Simulation summary

Q: What does r²SCAN give for orthorhombic SrAl₃ [Cmcm, #63]?
A: The formation energy is -0.3 eV atom⁻¹.

Task: estimate the r²SCAN+rVV10 result for monoclinic Cu₂Zn₃S₄ [P2₁, #4].
Answer: formation energy -0.7 eV atom⁻¹